{"compound": "La8O24Ru4ScTi3", "space_group": "P-1", "method": "r2SCAN", "calculated electronic band gap [eV]": 0.00}